Simulation summary

[DFT-PBEsol] Mg2PbS3, (11-20) film, about 8 Å thick (on the ordered crystal's own axes), with Zn for the outermost Pb: conduction band minimum below the vacuum level = 4.4 eV